Calculated properties

We ran MACE-MPA-0 (machine-learned potential) on Ni7AlGe2 (I4/mmm) (+0.75% biaxial strain in the (001) plane) and found that its strain energy is 0.434 meV atom⁻¹ and its ⟨σ∥⟩ (tension positive) is 0.715 GPa. We ran MACE-MPA-0 (machine-learned potential) on MnCu4S5 (I-4) (+1% biaxial strain in the (001) plane) and found that its strain energy is 0.589 meV atom⁻¹ and its ⟨σ∥⟩ (tension positive) is 0.529 GPa. We ran r2SCAN+D3(BJ) on InSb3S2Te4 (Pm) (+2% biaxial strain in the (001) plane) and found that its strain energy is 4.843 meV atom⁻¹ and its ⟨σ∥⟩ (tension positive) is 1.272 GPa. When Ta4AuC2As (P-6m2) (+1.6% biaxial strain in the (0001) plane) is calculated with r²SCAN, the strain energy is 8.249 meV atom⁻¹ and the ⟨σ∥⟩ (tension positive) is 5.586 GPa. We ran GGA-PBEsol on Sn5S2SeTe2 (R-3m) (-0.8% biaxial strain in the (0001) plane) and found that its strain energy is 0.852 meV atom⁻¹ and its ⟨σ∥⟩ (tension positive) is -0.610 GPa. When MoPt2 (Immm) (-2% biaxial strain in the (010) plane) is calculated with MEAM (force field), the strain energy is 13.08 meV atom⁻¹ and the ⟨σ∥⟩ (tension positive) is -7.245 GPa. We ran CHGNet 0.3.0 (machine-learned potential) on Hf2Ti4NiSb (Pm) (-0.8% biaxial strain in the (100) plane) and found that its strain energy is 1.617 meV atom⁻¹ and its ⟨σ∥⟩ (tension positive) is -1.798 GPa. We ran MACE-MPA-0 (machine-learned potential) on TaRu (P4/mmm) (+1% biaxial strain in the (100) plane, other dimensions held) and found that its strain energy is 4.696 meV atom⁻¹ and its ⟨σ∥⟩ (tension positive) is 4.631 GPa. We ran MACE-MPA-0 (machine-learned potential) on Ge3Se4 (C2/m) (+1.6% biaxial strain in the (010) plane) and found that its strain energy is 2.529 meV atom⁻¹ and its ⟨σ∥⟩ (tension positive) is 1.040 GPa. When Ca2Ir2Al (Immm) (+1.5% uniaxial strain along [001], other dimensions held) is calculated with MACE-MPA-0 (machine-learned potential), the strain energy is 1.831 meV atom⁻¹ and the axial stress under uniaxial loading (tensile positive) is 1.838 GPa. When SrZnBiF (P4/nmm) (+0.5% biaxial strain in the (001) plane) is calculated with SevenNet-l3i5 (machine-learned potential), the strain energy is 0.247 meV atom⁻¹ and the ⟨σ∥⟩ (tension positive) is 0.326 GPa. We ran GFN1-xTB (tight binding) on SnGeSi8 (Imm2) (+1% uniaxial strain along [001]) and found that its strain energy is 0.547 meV atom⁻¹ and its axial stress under uniaxial loading (tensile positive) is 0.766 GPa.